Calculated properties

An O atom (bonded to 1 In, 2 Ga and 1 Zn; 3.26 Å from the defect) at interstitial H (charge -1; as a hydroxyl; nearest metals Ga at 2.2 Å, Ga at 2.3 Å, Ga at 2.6 Å, Zn at 2.7 Å and Ga at 2.8 Å) in amorphous InGaZnO4 (cooled at 270 K/ps) was studied in r2SCAN meta-GGA (remark: such values missed their lab check; a learned potential made the glass; metals trap two of the electrons, and in HSE06 such forms are almost never as stable as charge +1; includes a lasting rearrangement of the glass), where its quadrupole coupling C_Q of ¹⁷O equals -3.92 MHz and its field-gradient asymmetry η equals 0.83.

Within LAK on r2SCAN geometries, an O atom (bonded to 3 In and 1 Ga; 3.21 Å from the defect) at interstitial H (charge +1; as a hydroxyl; nearest metals Zn at 2.3 Å, In at 2.6 Å, In at 2.7 Å, In at 2.9 Å and In at 2.9 Å) in amorphous In-Ga-Zn oxide (In:Ga:Zn = 2:1:1) (remark: such values missed their lab check; a learned potential made the glass) is found to have a quadrupole coupling C_Q of ¹⁷O of -3.32 MHz.

An O atom (bonded to 1 In, 1 Ga and 1 Zn at 1.81 to 2.11 Å) (the higher in coupling of 2 such) in a-InGaZnO (In:Ga:Zn = 1:3:2) (defect-free, quenched sample 7) was studied in r2SCAN with semicore states (remark: such values missed their lab check; a learned potential made the glass), where its quadrupole coupling C_Q of ¹⁷O equals 5.99 MHz.

Within r2SCAN meta-GGA, an O atom (bonded to 4 Zn; to 2 In and 3 Zn without the defect; 3.83 Å from the defect) at an O vacancy (charge 0; the missing O was bonded to 4 In; nearest metals In at 1.7 Å, In at 1.8 Å, In at 2.5 Å, Zn at 2.9 Å and In at 2.9 Å) in amorphous ternary oxide containing indium and zinc in a mole ratio of 1 to 2 (remark: such values missed their lab check; a learned potential made the glass; includes a lasting rearrangement of the glass) is found to have a quadrupole coupling C_Q of ¹⁷O of 2.23 MHz and a field-gradient asymmetry η of 0.75.